According to r2SCAN+U, CrF₆Ti (space group I4/mmm, #139) has an E_above_hull of 78 meV per atom and a density ρ of 2.86 g/cm³.
According to r2SCAN+U+rVV10, CoF₃H (space group P2₁/c, #14) has a calculated energy band gap of 3.9 eV.
At the DFT-r2SCAN level, BaO₃S (space group P2₁/m, #11) shows a NN S–O separation of 1.53 Å and a NN Ba–O separation of 2.79 Å.
According to DFT-r2SCAN, Sc2RhZn16 (space group R3m) has an EFG tensor eigenvalue V_zz for Rh of 0.70 ×10²¹ V/m² and a (V_xx − V_yy)/V_zz at the Rh site of 0.00.
At the r2SCAN+rVV10 level, IMnSbTe₂ (space group C2/m, #12) shows a formation energy from the elements of -0.4 eV per atom.
According to r2SCAN+rVV10, Bi₃Ce₂Pb₃ (space group Pmmm, #47) has a per-atom electron population of the occupied Ce(5d) states of 2.1, a per-atom electron population of the occupied Ce(4f) states of 1.3, a centroid of the occupied Ce 4f PDOS (E_F = 0) of -0.49 eV, a per-atom electron population of the occupied Pb(6s) states of 1.7, a centroid of the occupied Pb 6s PDOS (E_F = 0) of -8.42 eV and a per-atom electron population of the occupied Pb(6p) states of 2.3.
According to DFT-r2SCAN, InPaSe₃ (space group Cmcm, #63) has a r2SCAN-calculated gap in the absence of spin-orbit effects of 1.00 eV.
According to DFT-r2SCAN, AgZn (space group Cmmm, #65) has an EFG tensor eigenvalue V_zz for Ag of -0.99 ×10²¹ V/m², a (V_xx − V_yy)/V_zz at the Ag site of 0.16, an EFG tensor eigenvalue V_zz for Zn of -0.62 ×10²¹ V/m², a (V_xx − V_yy)/V_zz at the Zn site of 0.11, an absolute value of eQV_zz/h at the zinc nucleus of 1.84 MHz and a maximum zinc nuclear quadrupole resonance (NQR) frequency of 0.550 MHz.
According to DFT-r2SCAN, Co₂Ni₁₅Y₂ (space group R3̄m, #166) has a net magnetization of 0.56 T and a spin polarization at the Fermi level of -71 %.
At the DFT-r2SCAN level, AlCuO₈W₂ (space group P2/c, #13) shows a bulk modulus B_0 of 189 GPa.
At the DFT-r2SCAN level, CaMgPtSn (space group Amm2, #38) shows a single-crystal elastic constant C44 of 30.9 GPa, a single-crystal elastic constant C55 of 31.0 GPa and a single-crystal elastic constant C66 of 58.5 GPa.
At the r2SCAN+rVV10 level, HfI₃ (space group P6₃/mcm, #193) shows a visible light transmission (VLT) through a 10 nm film of 91 %, a width of the hyperbolic frequency range of 1.12 eV and an avg. Im ε_inter for λ from 800 to 2500 nm of 0.50.